WC run on barium calcium cadmium antimonide BaCaCdSb2 (Cmc21), (100)-oriented surface, 9.4 Å thick layer (remark: doubtful: it includes the strain energy of another functional's geometry) finished: surface energy = 0.78 J/m²
PBEsol run on β-Cu3Ti, (100)-oriented surface, 6.4 Å thick layer finished: surface energy = 2.02 J/m²
r2SCAN run on NbAu (Cmme), (100) surface, 7.2 Å film finished: surface energy = 1.81 J/m²
HSE06 run on La2Zr3Zn2 (R3m), (11-20) surface, 5.1 Å film (remark: doubtful: it includes the strain energy of another functional's geometry) finished: surface energy = 1.14 J/m²
SOGGA run on intermetallic ScAuIn (P-62m), (10-10)-oriented surface, 17.6 Å thick layer (remark: doubtful: it includes the strain energy of another functional's geometry) finished: surface energy = 1.59 J/m²
MACE-MPA-0 (machine-learned potential) run on lithium ruthenium oxide LiRuO3 (P21/m), (001)-oriented surface, 7.1 Å thick layer finished: surface energy = 0.61 J/m²
HSE06 run on intermetallic YScRuAg (P4mm), (110)-oriented surface, 11.7 Å thick layer (remark: doubtful: it includes the strain energy of another functional's geometry) finished: surface energy = 1.42 J/m²
LDA run on potassium tin telluride K2Sn3Te5 (C2/m), (100)-oriented surface, 6.8 Å thick layer (remark: doubtful: it includes the strain energy of another functional's geometry) finished: surface energy = 0.22 J/m²
PBEsol run on cerium palladium silicide CePd2Si2 (I4/mmm), (100)-oriented surface, 8.3 Å thick layer finished: surface energy = 1.71 J/m²
HSE06 run on intermetallic YNi4ZnSn2 (R-3m), (11-20)-oriented surface, 4.2 Å thick layer (remark: doubtful: it includes the strain energy of another functional's geometry) finished: surface energy = 1.33 J/m²
LDA run on TlSe-type InGaSe2 (I4/mcm), (100) surface, 12.1 Å film finished: surface energy = 0.26 J/m²
PET-OMAD-S (machine-learned potential) run on titanium hafnium niobium carbide TiHf2NbC4 (R3m), (11-20)-oriented surface, 6.4 Å thick layer finished: surface energy = 3.56 J/m²
PBEsol run on strontium calcium sulfide Sr4CaS5 (I4/mmm), (100)-oriented surface, 4.2 Å thick layer finished: surface energy = 0.75 J/m²
PBEsol run on intermetallic TiAu2Al (Fm-3m), (110)-oriented surface, 6.8 Å thick layer finished: surface energy = 1.44 J/m²
PBEsol run on intermetallic V2Pd3 (Cmcm), (001)-oriented surface, 6.5 Å thick layer (remark: doubtful) finished: surface energy = 2.01 J/m²
optB88-vdW run on magnesium silver indium selenide MgAgInSe3 (Cm), (010)-oriented surface, 8.5 Å thick layer (remark: doubtful: it includes the strain energy of another functional's geometry) finished: surface energy = 0.46 J/m²